r2SCAN+rVV10 run on α-cristobalite SiO2(101) with 4.9 single silanols per nm², C atom (bonded to H, N and 2 C; one of 4 alike) of intact adsorbed bis(N,N'-diisopropylacetamidinato)magnesium, coverage 0.61 per nm² (remark: at best metastable, as a reacted form is lower) finished: bond length C-H = 1.10 Å, bond length C-N = 1.46 Å, shortest bond length C-C = 1.52 Å, longest bond length C-C = 1.53 Å, height above the adsorbate-free surface's top heavy atom = 3.0 Å
r2SCAN+rVV10 run on hydroxylated α-Al2O3(0001), with 15.3 bridging OH per nm², C atom (bonded to 3 H and C; one of 5 alike) of intact adsorbed Ta(OEt)5, coverage 0.73 per nm² finished: bond length C-H = 1.09 Å, bond length C-C = 1.52 Å, height above the adsorbate-free surface's top heavy atom = 3.7 Å
r2SCAN+rVV10 run on amorphous HfO2 with a surface OH density of 6.7 nm⁻², C atom (bonded to 3 H and Si; one of 3 alike) of intact adsorbed SiMe3F, adsorption density 0.84 nm⁻² (remark: one small patch, and a learned potential made the glass) finished: bond length C-H = 1.09 Å, bond length C-Si = 1.85 Å, height above the adsorbate-free surface's top heavy atom = 0.0 Å
r2SCAN+rVV10 run on pristine TiN (100) facet, C atom (bonded to 2 H and O, and to Ti of the surface) of intact adsorbed HCHO, adsorption density 0.86 nm⁻² finished: bond length C-H = 1.10 Å, bond length C-O = 1.43 Å, bond length C-Ti (to the surface) = 2.24 Å, height above the adsorbate-free surface's top heavy atom = 2.1 Å